Calculated properties

Calculations on a surface Co atom (bonded to 9 Co, and to I of the adsorbate; 0.1 Å above the adsorbate-free surface's top heavy atom; one of 3 alike) beside reacted EtI (split into C2H5 (on Co) and I (on Co)) on clean Co(0001) (adsorbed at an areal density of 1.19/nm²) with RPBE ΔSCF on r²SCAN+rVV10 geometries (remark: its lab check passed, but had no case like this; its calibration, in a metal, may not carry over; other products may be lower; about the mean of a spin-split line) yield a core-level Co 2p3/2 binding energy (from the Fermi level, calibrated to one measured line) of 778.10 eV.
With HSE06 on r²SCAN geometries, we obtain for a Ga atom (neighbours O at 1.79, 1.82 and 1.86 Å; nearest metal Zn at 3.16 Å; 1.85 Å from the defect) with the most spin in its sphere at an O vacancy (charge +1; the missing O was bonded to 1 Ga and 2 Zn; nearest metals Ga at 1.9 Å, Zn at 2.2 Å, Zn at 2.3 Å, Zn at 3.3 Å and Zn at 3.4 Å) in amorphous Ga-Zn oxide (Ga:Zn = 1:2) (remark: a learned potential made the glass; this form is never the stable one in HSE06) a net s spin on the atom (in its PAW sphere) of 0.075 electrons, a net p spin on the atom (in its PAW sphere) of 0.095 electrons and a net d spin on the atom (in its PAW sphere) of 0.010 electrons.
Calculations on the elementary step Mo(NH)Cl* → MoNCl* + H* on β-Mo2N(001) (Mo/N termination) with rev-vdW-DF2 yield a N-H distance in the transition state (breaking bond) of 1.48 Å, a magnitude of the transition state's imaginary frequency (rigid slab) of 1328 cm-1, a net Bader charge on the adsorbate in the transition state of -0.82 e and a zero-point correction to the forward barrier of -0.15 eV.
Calculations on the gas-phase reaction CoHI → Co + HI with PBE0-D3(BJ)//ωB97M-V (remark: not checked against measurements; the saddle lies below the separated products; spin-orbit coupling is treated only roughly) yield an activation enthalpy at 298 K (one step) of 193.7 kJ/mol.
With transition-state theory on ωB97M-V//r²SCAN+rVV10, we obtain for the reaction O-GaEt2* + H2O → O-GaEt(OH)* + C2H6 (co-reactant's ligand exchange; following O-H* + GaEt3 → O-GaEt2* + C2H6; the grafted Ga is bonded to one O and one OH of the surface) on hydroxylated (010) surface of β-Ga2O3 with terminal and bridging OH densities of 5.8 and 5.8 nm⁻², respectively (1.37 nm² supercell) (remark: r2SCAN+rVV10 missed its lab check on barriers; a higher saddle may lie on the way; a lower path may exist; the barrier may be largely the molecule's release from another site) a log10 of the rate of crossing the barrier in s⁻¹ (from the gas at 1 Torr, per free site, 100 °C) of -6.8, a log10 of the rate of crossing the barrier in s⁻¹ (from the gas at 1 Torr, per free site, 200 °C) of -5.0, a log10 of the rate of crossing the barrier in s⁻¹ (from the gas at 1 Torr, per free site, 300 °C) of -3.8, a log10 of the rate of crossing the barrier in s⁻¹ (from the gas at 1 Torr, per free site, 400 °C) of -2.9, a log10 of the rate constant of crossing the barrier in s⁻¹ (from the adsorbed state, 100 °C) of -6.5 and a log10 of the rate constant of crossing the barrier in s⁻¹ (from the adsorbed state, 200 °C) of -2.4.
With ωB97M-V//PBE0-D3(BJ), we obtain for the gas-phase reaction AlMe2(iPr-amd) → AlMe2 + iPr-amd (iPr-amd: N,N'-diisopropylacetamidinato) (remark: not checked against measurements) a bond dissociation enthalpy at 298 K of 516.9 kJ/mol, a Gibbs energy of reaction at 298 K and 1 bar of 457 kJ/mol, a Gibbs energy of reaction at 500 K and 1 bar of 416 kJ/mol and a Gibbs energy of reaction at 700 K and 1 bar of 374 kJ/mol.
With transition-state theory with Eckart tunneling on r²SCAN-D4//ωB97X-D3(BJ), we obtain for the vapor-phase conversion of RhCl3 and BH3 into RhHCl2 and BH2Cl by exchange of ligands (remark: not checked against measurements; in ωB97M-V at 300 °C it's limited by collisions, so only an upper bound; a ground state's spin is unsure; part of the path wasn't followed, so the barrier may be higher; needs a change of spin, so may be far slower; overstated, as the saddle lies below the reactants) a log10 of the rate constant in cm³ molecule⁻¹ s⁻¹ (100 °C, singlet path, high-pressure limit) of -9.2, a log10 of the rate constant in cm³ molecule⁻¹ s⁻¹ (200 °C, singlet path, high-pressure limit) of -9.2, a log10 of the rate constant in cm³ molecule⁻¹ s⁻¹ (300 °C, singlet path, high-pressure limit) of -9.1 and a log10 of the rate constant in cm³ molecule⁻¹ s⁻¹ (400 °C, singlet path, high-pressure limit) of -9.1.
With r²SCAN on r²SCAN+rVV10 geometries, we obtain for a freestanding (011)-oriented ZrO2 thin film 6 cation layers thick, cut from the ferroelectric orthorhombic Pca2_1 phase (polarization along c, 1 OH⁻ adsorbed on the positive surface and 1 H⁺ on the negative surface per 38 Å² cell) (remark: not checked against measurements) a surface energy (mean of both faces, relative to the crystal and free H2O at 0 K) of 1.13 J/m2, an energy relative to the bulk monoclinic (P21/c) phase and free H2O at 0 K of 495.2 meV per cation and an energy of the crystal that it was cut from relative to the bulk monoclinic (P21/c) phase of 50.0 meV per cation.
With scalar-relativistic r²SCAN, we obtain for a pair of neutral Mn and Tl atoms in vacuum (pair energy minus the sum of the isolated-atom energies, lowest state found) (remark: not checked against measurements; lacks spin-orbit coupling, which matters here) an interaction energy (1 Å apart) of 182.2 eV, an interaction energy (1.1 Å apart) of 120.1 eV, an interaction energy (1.2 Å apart) of 80.26 eV, an interaction energy (1.3 Å apart) of 53.97 eV, an interaction energy (1.4 Å apart) of 36.26 eV and an interaction energy (1.5 Å apart) of 24.05 eV.
Calculations on an interstitial N atom in wurtzite ZnO (No. 186) (charge +1, spin 1, about Cs symmetry, nucleus: O with 1 N at 1.25 Å and 2 Zn at 2.11 to 2.13 Å, 1.25 Å from the atom with the most spin) with HSE06 yield a principal ¹⁷O hyperfine value (smallest in size) of 26.5 MHz, a principal ¹⁷O hyperfine value (middle in size) of -40.6 MHz, a principal ¹⁷O hyperfine value (largest in size) of -68.1 MHz and a core-polarization part of the isotropic ¹⁷O hyperfine coupling of 43.7 MHz.
Calculations on the gas-phase dissociative electron attachment e⁻ + WCp(CO)2(NO) → W(CO)2(NO)⁻ + Cp with ωB97M-V//ωB97X-D3(BJ) (remark: not checked against measurements; a ground state's spin is unsure; spin-contaminated) yield a thermochemical threshold energy at 0 K of 4.01 eV.
Calculations on an O atom (bonded to 1 In and 2 Zn; 2.58 Å from the defect) at an O vacancy (charge +2; the missing O was bonded to 1 In, 1 Ga and 2 Zn; nearest metals Zn at 2.0 Å, Zn at 2.3 Å, In at 2.6 Å, Ga at 2.9 Å and Ga at 3.2 Å) in a-InGaZnO (In:Ga:Zn = 5:1:3) with r2SCAN (remark: not checked against measurements; a learned potential made the glass; includes a lasting rearrangement of the glass; without the cell's charged background, about 0.2 eV higher per unit of positive charge; with the core hole its sign may differ) yield an initial-state O 1s binding-energy shift (relative to its element's mean in the defect-free film) of -0.10 eV and an initial-state O 1s binding-energy shift (relative to the same atom without the defect) of 0.24 eV.